Calculated properties

| crystal | space group | case | theory | result | measured |
|---|---|---|---|---|---|
| ordered W₀.₇₅Mo₀.₂₅S₂ | P6̄m2 | neutral S vacancy (V_S) | r2SCAN+D4 | change of the net moment by a vacancy 0.00 μB | - |
| CsCl-type RuSi | - | - | r2SCAN | density 8.67 g/cm³; energy above competing phases 13 meV/atom; cohesive energy 6.12 eV/atom; states at Fermi level 0.12 per eV per atom | density 8.5 g/cm³ (β, B2) |
| (001) TiHg₂ surface | I4/mmm | - | r2SCAN | work function 3.96 eV | - |
| Mg₂MoN₃ | C2/m | - | r2SCAN | theoretical least direct gap 0.89 eV | - |
| Zn4TcN5 | I-4 | - | HSE06 | magnetic moment 0.00 μB/atom | - |
| (101̄1) LaOs₂B₂ surface | P6₂22 | - | r2SCAN+rVV10 | surface energy 1.98 J/m2 | - |
| YAl₃Se₆ | P3̄1c | - | r2SCAN+U, at the excited state's structure | depth of Ce³⁺'s 5d level below the conduction band 0.49 eV | - |
| Tl₂SrTe₂ | R3̄m | - | optB86b-vdW | formation energy -0.86 eV/atom | - |
| AlAs | - | - | HSE06 with spin-orbit coupling where it matters, at 300 K | density-of-states mass of the holes in HSE06 0.92 mₑ | - |
| Y2Ni3Ga | P63/mmc | - | r2SCAN | magnetic moment 0.00 μB/atom | - |
| NiCo₂Te₆ | C2/m | - | r2SCAN | formation energy -0.15 eV/atom | - |
| HfTa₂C | R3̄m | - | r2SCAN | shear modulus 68 GPa; Young's modulus 183 GPa | - |
| Sr2AlNbO6 | Fm-3m | Na on Sr's site | the study of a defect (r2SCAN, against HSE06's band edges, with one trapped carrier's self-interaction removed) | defect's formation energy in mid-gap, under the growth that favours it -0.09 eV | - |
| As₂S₃ | P2₁/c | - | HSE06+D3 | theoretical least direct gap 2.75 eV; theoretical band gap with spin-orbit coupling 2.51 eV; density 3.75 g/cm³; energy above competing phases -30 meV/atom | band gap 2.5 eV (monoclinic), density 3.49 g/cm³ (auripigment (orpiment)); As2S3 (phase not stated): smallest direct gap 2.9 eV (single crystal, 10 K, strong direct-transition edge, optical absorption) |
| ScHf₃C₄ | C2/m | - | r2SCAN | magnetic moment 0.00 μB/atom | - |
| KTi₁₂Ga₃C₆O₆ | P6̄2m | - | r2SCAN | bulk modulus 99 GPa | - |